A 2D slab of Zr2N2ClBr (R3m) (1-layer) was studied in SevenNet-l3i5+D3(BJ) (machine-learned potential), where its formation energy per atom equals -1.81 eV atom⁻¹.
Within PBE+rVV10L, In3GaP3As (Cm) (remark: doubtful: it includes the strain energy of another functional's geometry) is found to have a formation energy per atom of -0.22 eV atom⁻¹.
SnGe4CSi14 (P1) was studied in MACE-MPA-0 (machine-learned potential), where its formation energy per atom equals 0.10 eV atom⁻¹.
Within revTPSS, CsReN2F2 (C2/c) (remark: doubtful: it includes the strain energy of another functional's geometry) is found to have a formation energy per atom of -0.93 eV atom⁻¹.
LuSc2TaO7 (C2221) was studied in WC (remark: doubtful: it includes the strain energy of another functional's geometry), where its formation energy per atom equals -3.60 eV atom⁻¹.
Li2MgTl (Fm-3m) was studied in PET-MAD-S 1.6 (machine-learned potential), where its formation energy per atom equals -0.23 eV atom⁻¹.
InGaAl2P4 (P3m1) was studied in SevenNet-0 (machine-learned potential), where its formation energy per atom equals -0.46 eV atom⁻¹.
Within PBE+D3(BJ), SrZrTe6 (Amm2) is found to have a formation energy per atom of -0.71 eV atom⁻¹.
Within SevenNet-l3i5 (machine-learned potential), Gd8O8Se3S (P-3m1) is found to have a formation energy per atom of -3.09 eV atom⁻¹.
Within LDA, Hg3Zn2SeTe4 (R3m) (remark: doubtful: it includes the strain energy of another functional's geometry) is found to have a formation energy per atom of -0.24 eV atom⁻¹.
Mg4Sn2SiGeN8 (P1) was studied in PBEsol, where its formation energy per atom equals -0.67 eV atom⁻¹.
In3Ga2P3As2 (R3m) was studied in PBE+D3(BJ) (remark: doubtful: it includes the strain energy of another functional's geometry), where its formation energy per atom equals -0.21 eV atom⁻¹.